Computed values

SevenNet-0+D3(BJ) (machine-learned potential) predicts that NbO5Ta (Pmc21) (remark: doubtful: it relaxed to a cell whose proportions differ from the given one's by over 8%) has an average volume per atom of 17 Å³ per atom.

PBEsol predicts that AsGa2In4P5 (Cm) (remark: doubtful: it relaxed to a cell whose proportions differ from the given one's by over 8%) has an average volume per atom of 24 Å³ per atom.